DFT results

strontium tantalum gallium silicate (Sr3Ga3TaSi2O14) (P321) by DFT-r2SCAN -> clamped-ion dielectric permittivity ε(∞) 3.23
Ba2ZnSi2O7 (C2/c) by PBE+D3 -> clamped-ion dielectric permittivity ε(∞) 3.18